First-principles data

Crystal; Space group; System; Theory; Remark; Result
chromium boride (CrB₄); Immm; uniaxial strain ε = -1.6% along [100]; PBEsol; -; "near-Fermi-level density of states (DOS, window half-width ≈ 0.2 eV) 0.085 states/eV per atom; elastic strain energy 2.680 meV atom⁻¹; uniaxial stress (tension positive) -7.619 GPa"
La4Cu3Ge; Pmm2; -; HISS; -; near-Fermi-level density of states (DOS, window half-width ≈ 0.2 eV) 0.842 states/eV per atom
WZrTa2Ge2; I4mm; on the lattice of HfZrTa2Ge2; HSE06; -; near-Fermi-level density of states (DOS, window half-width ≈ 0.2 eV) 0.470 states/eV per atom
magnesium scandium gold boride (Mg₂Sc₂Au₄B); I4/mmm; -; HSE06; -; near-Fermi-level density of states (DOS, window half-width ≈ 0.2 eV) 0.427 states/eV per atom
intermetallic PdAuZn; I4mm; -; LAK; -; "near-Fermi-level density of states (DOS, window half-width ≈ 0.2 eV) 0.320 states/eV per atom; mean carrier speed at the Fermi energy 8.521 10⁵ m/s"
intermetallic AuNi₂Zn; I-4m2; -; HSE06; -; "near-Fermi-level density of states (DOS, window half-width ≈ 0.2 eV) 0.450 states/eV per atom; mean carrier speed at the Fermi energy 5.487 10⁵ m/s"
intermetallic TiMo₂Pt; F-43m; -; PBEsol; -; "near-Fermi-level density of states (DOS, window half-width ≈ 0.2 eV) 1.416 states/eV per atom; mean carrier speed at the Fermi energy 2.448 10⁵ m/s; G_Hill 58.24 GPa; Hill Young's modulus EH 161.7 GPa; elastic stiffness coefficient c11 283.8 GPa; elastic stiffness coefficient c12 220.8 GPa"
2H-Au; -; relaxed from hcp; AM05; -; "near-Fermi-level density of states (DOS, window half-width ≈ 0.2 eV) 0.296 states/eV per atom; mean carrier speed at the Fermi energy 12.96 10⁵ m/s"
HfTa₂S₄Se₂; P-3m1; -; r2SCAN+rVV10; -; near-Fermi-level density of states (DOS, window half-width ≈ 0.2 eV) 0.461 states/eV per atom
intermetallic TiPtNiZn; I-4m2; uniaxial [100] strain of -2.25%, laterally clamped; WC; doubtful: the average over energy may be far from the value at the Fermi level itself, and can even change the other way; near-Fermi-level density of states (DOS, window half-width ≈ 0.2 eV) 0.641 states/eV per atom
L12 Pt₃Ag; Pm-3m; uniaxial strain ε = +0.8% along [001]; WC; doubtful; near-Fermi-level density of states (DOS, window half-width ≈ 0.2 eV) 0.944 states/eV per atom
intermetallic WMoRu₅Rh; Amm2; -; PBEsol; -; "near-Fermi-level density of states (DOS, window half-width ≈ 0.2 eV) 0.842 states/eV per atom; G_Hill 190.1 GPa; Hill Young's modulus EH 478.7 GPa; Poisson's ratio νH in the Hill approximation 0.259; polycrystalline longitudinal sound velocity 6.618 km s⁻¹; transverse wave speed cT in a polycrystalline solid 3.775 km s⁻¹"
intermetallic HfPdNiAl; P6₃mc; -; WC; -; near-Fermi-level density of states (DOS, window half-width ≈ 0.2 eV) 0.597 states/eV per atom
HfNb₃CN₃; Amm2; -; PBEsol; -; "near-Fermi-level density of states (DOS, window half-width ≈ 0.2 eV) 0.332 states/eV per atom; G_Hill 174.9 GPa; Hill Young's modulus EH 440.1 GPa; Poisson's ratio νH in the Hill approximation 0.258; polycrystalline longitudinal sound velocity 7.423 km s⁻¹; transverse wave speed cT in a polycrystalline solid 4.241 km s⁻¹"
ZrSnS₂Se₂; Pm; at a pressure of 6 GPa; OFR2; -; near-Fermi-level density of states (DOS, window half-width ≈ 0.2 eV) 0.129 states/eV per atom
niobium titanium silicide (NbTiSi₂); Amm2; -; optB88-vdW; -; "near-Fermi-level density of states (DOS, window half-width ≈ 0.2 eV) 0.644 states/eV per atom; mean carrier speed at the Fermi energy 3.640 10⁵ m/s"
TaRuCo; P63/mmc; +3% uniaxial strain along [0001], other dimensions held; MS2; -; near-Fermi-level density of states (DOS, window half-width ≈ 0.2 eV) 0.583 states/eV per atom
barium nickel germanide (Ba₂NiGe); R3m; at the lattice parameters of Ba₂PdGe; r2SCAN+rVV10; -; "near-Fermi-level density of states (DOS, window half-width ≈ 0.2 eV) 0.903 states/eV per atom; mean carrier speed at the Fermi energy 2.400 10⁵ m/s"
intermetallic LaAg₃Zn₂; P6/mmm; -; PBEsol; -; "near-Fermi-level density of states (DOS, window half-width ≈ 0.2 eV) 0.563 states/eV per atom; G_Hill 37.79 GPa; Hill Young's modulus EH 99.49 GPa; elastic stiffness coefficient c11 136.1 GPa; elastic stiffness coefficient c12 59.91 GPa; elastic stiffness coefficient c13 69.65 GPa"
titanium aluminum carbide (Ti₂AlC); R-3m; -; AM05; -; "near-Fermi-level density of states (DOS, window half-width ≈ 0.2 eV) 0.375 states/eV per atom; mean carrier speed at the Fermi energy 3.926 10⁵ m/s"
intermetallic V₄Nb; R-3m; at a pressure of 12 GPa; r2SCAN+SOC; -; near-Fermi-level density of states (DOS, window half-width ≈ 0.2 eV) 1.514 states/eV per atom
WSi₂C₃; P3m1; -; LDA; -; near-Fermi-level density of states (DOS, window half-width ≈ 0.2 eV) 0.258 states/eV per atom
cobalt gold phosphide (CoAuP); P4/nmm; -; HISS+SOC; -; near-Fermi-level density of states (DOS, window half-width ≈ 0.2 eV) 0.232 states/eV per atom
intermetallic AgCuSn; P-6m2; at the lattice parameters of AgCuGa; LDA; -; "near-Fermi-level density of states (DOS, window half-width ≈ 0.2 eV) 0.232 states/eV per atom; mean carrier speed at the Fermi energy 9.228 10⁵ m/s"